DFT results

At the DFT-PBEsol level, the (0001) VCo3 surface (P63/mmc, No. 194) (6.0 Å thick film) (remark: doubtful) shows a density of states within about 0.2 eV of the Fermi level of 1.061 states/eV per atom, a spin polarisation near the Fermi level of -70.09 % and a largest spin moment on one atom of 1.185 μB.
According to DFT-PBEsol, the (010) TiMo3 surface (Cmmm, No. 65) (6.7 Å thick film) has a work function of 4.79 eV.
According to DFT-HSE06, the (11-20) Cu6Zn surface (R-3, No. 148) (10.1 Å thick film) has a density of states within about 0.2 eV of the Fermi level of 0.232 states/eV per atom.
According to r²SCAN+rVV10, the (100) LuAu3 surface (Pmmn, No. 59) (4.9 Å thick film) has a calculated band gap of 0.00 eV.
According to M06-HF, S-site Te (site 4 of 5) in ordered Hg0.25Zn0.75S0.625Se0.375 (P3m1, No. 156) (on 1 of 15 sublattice sites) has a calculated widest gap near the Fermi level of 6.000 eV and a calculated gap between filled and empty levels of 6.000 eV.
According to LAK, Ti2VSi2 (P4/mbm) has a density of states within about 0.4 eV of the Fermi level of 0.533 states/eV per atom.
According to optB88-vdW, the neutral I self-interstitial in ordered In0.5Al0.5I2 (P21/m, No. 11) (24-atom host supercell) has a calculated widest gap near the Fermi level of 2.022 eV and a calculated gap between filled and empty levels of 0.000 eV.
According to DFT-PBEsol, the (101) surface of Hf2TaGe2 (P4/mbm) (9.8 Å film) has a surface energy of 2.43 J/m2.